DFT results

monoclinic PdRhSe4 (palladium rhodium selenide) (P2/m, monoclinic) | r²SCAN+rVV10 | mean imaginary dielectric constant ε₂ due to interband transitions at wavelengths of 800 to 2500 nm: 34